Simulation summary

When an S atom (bonded to H and C, and to 2 Cu of the surface) of intact adsorbed EtSH on bare Cu(100) (coverage 0.99 per nm²) is calculated with PBEsol ΔSCF on r2SCAN+rVV10 geometries (remark: not checked against measurements), the core-level S 2p3/2 binding-energy shift (relative to S bonded to H and C in gaseous EtSH, after adding the adsorbate-free surface's work function) is -0.57 eV.

When the product complex (PC) for the abstraction TaCl$_{5}$(g) + GeH$_{3}$(g) → TaCl$_{4}$(g) + GeH$_{3}$Cl(g) (doublet) is calculated with r2SCAN-D4//ωB97X-D3(BJ) (remark: not checked against measurements; strong spin-orbit coupling is left out), the relative enthalpy ΔH at 298 K (isolated reactants taken as zero) is -58.0 kJ mol⁻¹.

When the reaction Cu(cyclo[CCHCHCHCH])* → Cu* + cyclo[CCHCHCHCH]* on Al/Cu-terminated η2-CuAl(001) (axes b < c < a) is calculated with optB88-vdW//rev-vdW-DF2 (remark: this method puts whole depositions too far uphill), the reaction energy at infinite separation of the adsorbed species is -0.12 eV.

We ran HSE06-D3(BJ)//r2SCAN+rVV10 on the reaction Ga(CH3)2* → GaCH3* + CH3* (decomposition of an adsorbed fragment; the group's CH3 moves to a surface Ge atom that is three or more bonds from its site, and its Ga atom bonds to a surface Ge atom that is bonded to its site) at neighbouring atoms of two dimers in one row (Ge-Ga(CH3)2 and Ge-CH3) on otherwise clean Ge(001)-(2×1) surface (2.56 nm² cell) (remark: r2SCAN+rVV10 missed its lab check on barriers; a lower path may exist; the surface rearranged as it relaxed) and found that its activation energy E$_{a}$ is 0.65 eV and its reverse barrier is 1.10 eV.

When the reaction Rh(MeCp)(chd)* → Rh(chd)* + (MeCp)* on Rh(111) precovered with 7.6 O per nm² (1.57 nm² cell, chd: 1,3-cyclohexadiene) is calculated with harmonic transition-state theory on rev-vdW-DF2 (remark: this method missed its lab check on clean surfaces' barriers; includes a transfer of charge that depends on the cell, and is probably overstated; the layer has a lower arrangement that the search missed; the search may have missed a lower arrangement of the layer; may be too fast, as any rise to the separated fragments isn't counted), the decadic logarithm of the forward rate coefficient in s⁻¹ at 200 °C is 1.6, the decadic logarithm of the forward rate coefficient in s⁻¹ at 300 °C is 3.6 and the decadic logarithm of the forward rate coefficient in s⁻¹ at 400 °C is 5.0.

We ran r2SCAN+rVV10 on a shorted capacitor of polar (Pca21) ZrO2 (001) between Ir(110) electrodes (8 cation planes thick, fcc Ir strained to fit the film, abrupt single-domain model, polarization counted from cubic fluorite, polarized from bottom to top, with one O moved from the film's outermost layer into the electrode at the bottom interface, one per 80 Å², neutral cell) (remark: not checked against measurements) and found that its Bader electron transfer from the defect to the bottom electrode atoms is 0.07, its Bader electron transfer from the defect to the top electrode atoms is -0.05, its AIM charge of the moved O is -0.86 e and its insertion depth of the moved O relative to the first metal plane of the electrode is 2.40 angstrom.

When the reaction O-H* + TaCl5 → O-TaCl4* + HCl (first ligand exchange) on a-HfO$_{2}$ surface, OH coverage 6.7 nm⁻² (1.19 nm² cell) is calculated with RPBE//r2SCAN+rVV10 (remark: r2SCAN+rVV10 missed its lab check on barriers; a higher saddle may lie on the way; one patch of a glass that a learned potential made; the saddle covers only a later part of the step; the saddle may be that of another motion), the activation barrier, largest rise from a minimum to a saddle is 0.69 eV, the transition state energy with respect to the isolated reactants is -0.13 eV and the energetic span δE, max(E$_{j}$ − E$_{i}$) with state j after state i, desorption included is 0.69 eV.

When one impact of a neutral 15 eV Ar atom on clean MgO(100) (incident along the normal, aimed at a point 0.1 Å from the highest Mg atom, on a line that passes 0.10 Å from Mg at the top and 0.09 Å from O 2.1 Å below the top, slab at 0 K) is calculated with r2SCAN molecular dynamics (remark: not checked against measurements; one trajectory, not a mean), the no. of slab bonds still broken at the end is 0.00.

We ran r2SCAN+rVV10 on a single S atom adsorbed on clean AlN(10$\bar{1}$0) and found that its adatom–N bond length (shortest) at the most stable site is 1.83 angstrom, its adatom height at the lowest-energy site, relative to the outermost atom of the clean surface is 1.51 angstrom, its Bader charge at the preferred adsorption site is -0.48 e and its absolute value of the Hirshfeld-projected spin moment on the adatom, most stable site is 0.00 Bohr magnetons.

We ran ωB97M-V/SMD//B3LYP-D4 on the second intermediate in the aqueous cleavage of the Si-O bond of SiF3-OGa(OH)2(H2O) (a cluster model of a silicate of Ga) by HF2⁻ (3 further explicit waters, etchant at 1 mol/L, associative path; at this point: adduct) and found that its Wiberg bond index of the Si–O bond to the leaving group is 0.62, its q$_{IAO}$(central Si) is 2.06 e and its IAO partial charge of the leaving oxygen atom is -0.86 e.

When interstitial O near the a-HfO$_{2}$/a-InGa$_{3}$Zn$_{2}$O$_{8}$ interface (0.4 Å into the amorphous InGa3Zn2O8 from interface 2, bonded to 1 Ga + 1 Hf + 1 O at charge 0, bonded to 1 Ga + 2 Hf + 1 Zn at charge -2) is calculated with TASK (remark: one site in one model; the same calculation in HSE06 missed its lab check), the effective Hubbard correlation energy U of the defect at charge -1 is -0.46 eV.

We ran HSE06 ΔSCF on r2SCAN geometries on the Si$_\text{Al}$-H$_\text{i}$ complex in rhombohedral perovskite LaAlO$_{3}$ (charge 0, atom: Al with 1 H at 1.82 Å and 6 O at 1.86 to 2.34 Å, 1.8 Å from the defect) (remark: such values missed their lab check, which had only other elements) and found that its Al 2p core-level binding energy shift from the defect-free crystal is 0.13 eV.